{"formula": "scission of surface-bound CCCHO into surface-bound HCO and C2 on Mo(110)", "xc": "optB88-vdW//rev-vdW-DF2", "remark": "the same calculation in rev-vdW-DF2 missed its lab check", "activation energy (E_a) relative to the adsorbed reactant state [eV]": 0.89}
{"formula": "hexagonal lanthanum sesquioxide", "sg": "P-3m1", "case": "oxygen vacancy defect (VO), charge -2, spin 1, on the O site with 4 La at a mean 2.39 Å, about C3v symmetry, nucleus: La with 6 O at 2.42 to 2.81 Å, with the most spin", "xc": "HSE06", "Voronoi atomic spin population ρ [electrons]": 0.441, "s-orbital spin population in the atom's PAW sphere [electrons]": 0.009, "local p-channel spin population (PAW-sphere projection) [electrons]": 0.015, "d-projected spin magnetization within the atom's PAW sphere [electrons]": 0.167, "N_f↑ − N_f↓ in the atom's PAW sphere [electrons]": 0.014}
{"formula": "monoclinic HfO2", "sg": "P21/c", "case": "W on Hf's site next to interstitial O, in its lowest form at each charge", "xc": "r2SCAN", "remark": "not checked against measurements", "trace of the relaxation volume tensor for q = -1, E_F at the VBM [Å3]": -2.2, "relaxation volume (charge state -1, electron reservoir at the CBM) [Å3]": -3.1}
{"formula": "amorphous-phase Al2O3, θ(F) = 7.2 nm⁻²", "case": "reaction Al(NH3)2* + 3 F* → Al vacancy + AlF3(NH3)2(g) at a top Al atom (originally bonded to 2 O and 2 F), 1.11 nm^2 surface supercell", "xc": "HSE06-D3(BJ)//r²SCAN+rVV10", "remark": "not checked against measurements; a state may be metastable; one patch of a glass that a learned potential made; the surface is metastable, as it has a lower form", "desorption energy (E_des) of the etch product [eV]": 2.96}
{"formula": "gas-phase DEA reaction TiF3(OH) + e⁻ → TiF2(OH)⁻ + F", "xc": "CCSD(T)//ωB97X-D3(BJ)", "remark": "not checked against measurements; spin-contaminated", "0 K thermochemical threshold energy [eV]": 5.13}
{"formula": "gas-phase ion-pair formation e⁻ + EtOH → C2H5⁺ + OH⁻ + e⁻", "case": "parent molecule: ethanol", "xc": "ωB97M-V//ωB97X-D3(BJ)", "remark": "not checked against measurements", "0 K thermochemical threshold energy [eV]": 10.25}
{"formula": "Li5In4", "sg": "P-3m1", "case": "r2SCAN lattice parameters and atomic positions", "xc": "LAK + Boltzmann transport with a constant mean free path", "remark": "the same calculation in r2SCAN missed its lab check", "apparent carrier density 1/(e·abs(⟨R_H⟩)) at 295 K [×10²² cm⁻³]": 0.806, "ratio of Hall mobility to mean free path (in nm) at 295 K [cm2/V·s]": 3.16}
{"formula": "the gas-phase dissociation SiHF2Br⁻ → SiHF2⁻ + Br", "xc": "ωB97M-V//ωB97X-D3(BJ)", "remark": "not checked against measurements", "reaction energy for dissociation at 0 K [eV]": 2.49}
{"formula": "H/Si(111) at a coverage of one H on every top-layer Si atom", "case": "etch step (*Si)Si(OH)3 + H2O(g) → *SiH + Si(OH)4(g) (H2O breaking the last Si-Si back bond; once the site has reacted with 2 H2O), supercell cross-section 1.15 nm²", "xc": "transition-state theory on RPBE//r²SCAN+rVV10", "remark": "r2SCAN+rVV10 missed its lab check on barriers", "log10 reaction rate (s⁻¹ per free site, from gas, 1 Torr, 25 °C)": -20.6, "log10 reaction rate (s⁻¹ per free site, from gas, 1 Torr, 250 °C)": -11.2, "log10 reaction rate (s⁻¹ per free site, from gas, 1 Torr, 600 °C)": -6.2, "log₁₀ of the surface reaction rate constant k (s⁻¹) from the adsorbed state at 25 °C": -12.6}
{"formula": "H-terminated Si(001)-(2×1) under −1.5% in-plane strain", "case": "neutral As atom on Si's site, periodic surface cell, 2.29 nm²", "xc": "HSE06-D3(BJ)//r²SCAN+rVV10", "remark": "r2SCAN+rVV10 missed its lab check; its electronic state is in doubt", "energy change on moving the atom from the ninth to the sixth layer [eV]": 0.02, "segregation energy from the ninth atomic layer to the top atomic layer, with that site's H gone to the gas as ½ H2 (negative if favourable) [eV]": -0.92}
{"formula": "the gas-phase oxidative addition IrCl3 + HCl → IrHCl4", "xc": "ωB97M-V//ωB97X-D3(BJ)", "remark": "this method missed its lab check on activation energies; strong spin-orbit coupling is left out", "transition-state enthalpy relative to the separated reactants at 298 K for the triplet pathway [kJ/mol]": 14.5}
{"formula": "gas-phase reaction WF6 → WF5 + F", "xc": "ωB97M-V//PBE0-D3(BJ)", "ΔH_r(T = 298 K) [kJ/mol]": 477.9}
{"formula": "*SiF3I → *SiF3 + *I on NiSi2(111) (Si-terminated)", "xc": "RPBE//rev-vdW-DF2", "remark": "not checked against measurements", "surface reaction energy ΔE, each adsorbate in its own cell [eV]": -0.87}
{"formula": "LaRh3", "sg": "R-3m", "case": "r2SCAN structure", "xc": "HSE06", "average Fermi velocity [×10⁵ m/s]": 4.55}
{"formula": "Sn single atom on freestanding 1H-MoS2 (monolayer) with a 21.8° tilt grain boundary of 5-7 dislocation cores and S-S bonds", "xc": "rev-vdW-DF2 on r²SCAN+rVV10 geometries", "remark": "not checked against measurements; the top is a crossing of two electronic states; assumes that the spin changes freely", "through-sheet diffusion barrier from where the atom lands [eV]": 1.85}
{"formula": "the aqueous cleavage of the Si-F bond of Si(OSiH3)(OH)2-F (a cluster model of fluorinated SiO2) by water (helped by HF)", "case": "3 further explicit waters, etchant at 1 mol/L, associative path", "xc": "r²SCAN-D4/SMD//B3LYP-D4", "remark": "this method missed its lab check", "free energy of the pre-reaction complex with respect to the isolated reactants at 25 °C [kJ/mol]": 7.3, "free energy of TS1 (Si–O formation with H transfer) relative to the isolated reactants at 25 °C [kJ/mol]": 55.9, "ΔG(separated reactants → intermediate adduct) at 25 °C [kJ/mol]": 41.8, "ΔG_TS2 (Si-F breaking + H transfer, T = 25 °C, relative to the free reactants) [kJ/mol]": 67.0, "G_rel of the product complex (25 °C, reference: infinitely separated reactants) [kJ/mol]": 29.3}
{"formula": "GaN(0001) (0.75 ML OH and 0.25 ML H2O filling the Ga top sites) + 7.6 HCl adsorbed per nm²", "case": "1.05 nm^2 surface supercell", "xc": "r²SCAN+rVV10", "remark": "a rebuilt layer, which a real surface needn't reach; the polar slab has an unscreened field; the starting surface has a lower form", "mean Bader charge of added H bonded to 1 N [e]": 0.35, "⟨d(H–N)⟩ for added H bonded to 1 N [Å]": 1.019}
{"formula": "Nb5Ge3", "sg": "P63/mcm", "case": "r2SCAN structure", "xc": "LAK", "ballistic conductance per unit area across the (0001) plane [×10¹⁵ S/m²]": 0.314, "ballistic conductance per unit area across the (10-10) plane [×10¹⁵ S/m²]": 0.226, "ballistic conductance per unit area across the (11-20) plane [×10¹⁵ S/m²]": 0.226, "ballistic conductance per unit area across the (10-11) plane [×10¹⁵ S/m²]": 0.291}
{"formula": "wolfram", "xc": "RPBE + Boltzmann transport", "intrinsic (phonon-limited) resistivity ρ at 295 K [μΩ-cm]": 5.54, "intrinsic (phonon-limited) resistivity ρ at 373 K [μΩ-cm]": 7.16, "intrinsic (phonon-limited) resistivity ρ at 673 K [μΩ-cm]": 13.3}
{"formula": "gas-phase reaction In(iPr)Cl2 → InCl2 + iPr", "xc": "PBE0-D3(BJ)", "remark": "not checked against measurements", "bond dissociation enthalpy at 298 K [kJ/mol]": 214.0, "entropy of reaction at 298 K and 1 bar [J/(mol K)]": 182}
{"formula": "CH3OH(ads) on hex. MoSi2(10-11) (Si-term.)", "xc": "rev-vdW-DF2", "adsorption-induced change in zero-point energy [eV]": 0.05, "net adsorbate charge (Bader partitioning of the electron density) [e]": -0.07, "Δφ on adsorption at 1.07 nm² per adsorbate [eV]": -0.73, "highest harmonic wavenumber of the adsorbate [cm-1]": 3277}
{"formula": "the second intermediate in the aqueous cleavage of the Si-O bond of Si(OH)3-OSi(OH)3 (a cluster model of SiO2) by OH⁻", "case": "6 further explicit waters, etchant at 1 mol/L, associative path; at this point: adduct", "xc": "B3LYP-D4/C-PCM", "Si(central)–O(leaving) bond length [Å]": 1.656}
{"formula": "an extra F atom in amorphous Ti35Si22N43", "case": "in one cell, at the highest saddle of the easiest endless path, with nearby atoms Si 1.76, Ti 1.98, N 2.30 Å away, without zero-point energy", "xc": "RPBE on rescaled r²SCAN geometries", "remark": "not checked against measurements; for H in metallic glasses such barriers are mostly above the measured ones; a learned potential made the glass", "per-atom permeation barrier relative to gaseous F2 [eV]": -1.52}
{"formula": "non-polar orthorhombic (Pbcn) HfO2 with Se on 6.25% of the anion sites", "case": "variable-cell relaxation to zero stress, Hf32O60Se4 supercell", "xc": "r²SCAN+rVV10", "Bader charge of Hf (average) [e]": 2.69, "Bader charge of O (average) [e]": -1.36, "Bader charge of Se (average) [e]": -1.12}